DFT results

Crystal	Space group	System	Functional	Remark	Result	experiment
La2YLuO6	P3m1	-	MACE-MPA-0 (machine-learned potential)	-	elastic constant C11 176.7 GPa; elastic constant C12 141.2 GPa; elastic constant C13 79.43 GPa; elastic constant C33 144.6 GPa; elastic constant C44 55.44 GPa	-
Li2CdGeO4	C2/m	at the lattice parameters of Li2ZnGeO4	HSE06@PBE	-	calculated band gap 3.96 eV	-
AlB3P4	Imm2	-	PBE+D3(BJ)	-	density 2.242 g/cm³; mean distance to the nearest neighbour 1.912 Å; lattice constant a 3.341 Å; lattice constant b 13.57 Å; lattice constant c 5.987 Å; mean distance from the P site to its first shell of neighbours 1.914 Å	-
AlB4N4P	R3m	+0.75% biaxial strain in the (0001) plane	GFN1-xTB (tight binding)	doubtful: the gap is so narrow that the bands may be crossed or inverted	calculated smallest direct gap 0.092 eV	-
cubic SrHfO3	Pm-3m	-	DFT (PBEsol)	-	bulk modulus 174 GPa	-
AlB5N6	P-62m	-	rev-vdW-DF2	-	hole mass (harmonic mean over directions) 0.919 m_e	-
MoWO5	I4mm	at a pressure of 3 GPa	revPBE	-	volume 17.6 Å³/atom	-
HfTiSi4	Amm2	-1% uniaxial deformation along [001]	DFT (PBE)	-	volume 15.4 Å³/atom	-
GeO2	Pccn	+4.5% biaxial strain in the (001) plane	PET-OMAD-S+D3(BJ) (machine-learned potential)	-	energy relative to the unstrained cell 25.76 meV/atom; mean in-plane stress, positive in tension 6.130 GPa	-
AlIn3O6	Cm	at the lattice parameters of AlGa3O6	DFT (PBEsol)	-	mean electron effective mass 0.21 m_e	-
rutile TiO2	P42/mnm	+2.25% biaxial strain in the (001) plane, other dimensions held	DFT-LDA	-	calculated band gap 1.90 eV	unstrained TiO2 (rutile, P42/mnm): band gap 3.0 eV (bulk)
VSn2	P6422	+3.6% uniaxial deformation along [0001]	DFT (PBEsol)	-	net magnetic moment 0.24 μB/atom	-
TiSe	P63/mmc	-	DFT (PBEsol)	-	density 6.379 g/cm³; mean distance to the nearest neighbour 2.572 Å; lattice constant a 3.359 Å; lattice constant c 6.757 Å; mean distance from the Se site to its 6 nearest neighbours 2.572 Å	a = 3.559, c = 6.22 Å (NiAs type)
CoAgCu2	P4/mmm	-	r²SCAN+rVV10	-	net magnetic moment 0.46 μB/atom	-
GaAlO3	Cm	biaxial ε_∥ = +0.75%, (001) plane	DFT (PBEsol)	-	energy relative to the unstrained cell 1.239 meV/atom; mean in-plane stress, positive in tension 2.632 GPa	-
Pb3P2As4I4	P3m1	at the lattice parameters of Ba3P2As4I4	DFT (PBE)	doubtful: the average over energy may be far from the value at the Fermi level itself, and can even change the other way	density of states within about 0.4 eV of the Fermi level 0.593 states/eV per atom	-